With HSE06@PBE, we obtain for AlGaN2 (space group P3m1) (P3m1 order with 50% unlike pairs) a calculated E_g of 4.22 eV.